Computed values

Fe2GeO5 in I41/amd
functional: a study of an altermagnet's splitting in HSE06 (with r2SCAN+U's k-mesh correction)
HSE06 mean altermagnetic band splitting: 0.094 eV

ruthenium oxide (RuO2) in Pa-3
functional: DFT-r2SCAN
E_form: -1.12 eV/atom
observed: RuO2 (P42/mnm): formation enthalpy = -72.8 kcal/mol, or -1.05 eV/atom (298 K)

LiZr5Ga3 in P63/mcm
functional: DFT-r2SCAN
V/N: 19.4 Å³/atom

NaCuZrSe3 in Pnma
functional: DFT-r2SCAN
E_form: -1.25 eV/atom

YBC3 in Pbam
functional: DFT-PBE
E_form: -0.25 eV/atom

Cs4Sn2I7Br5 in Pm
functional: r2SCAN+rVV10
density: 4.72 g cm⁻³
energy above the convex hull of competing phases: 9 meV/atom
cohesive energy (E_coh): 2.76 eV/atom

CsK2Au3Bi2 in R-3m
functional: DFT-PBE
total magnetic moment per atom: 0.00 μB/atom

Ca8Mg7Ni2 in I4/mmm
functional: DFT-r2SCAN
computed bandgap: 0.00 eV

TlCrCl3 in Pnma
functional: r2SCAN+U+rVV10
E_form: -1.29 eV/atom

cubic cesium sodium lanthanum bromide
functional: diffusion Monte Carlo on cohesion (with LDA's fixed nodes, against r2SCAN+rVV10)
ΔE_coh (DMC − DFT): 0.04 eV/atom

K2LuInBr6 in Pc
functional: r2SCAN+rVV10
density: 4.17 g cm⁻³
energy above the convex hull of competing phases: 13 meV/atom
cohesive energy (E_coh): 3.57 eV/atom

Lu2Si3O9 in P-62m
functional: r2SCAN+D3
total magnetic moment per atom: 0.00 μB/atom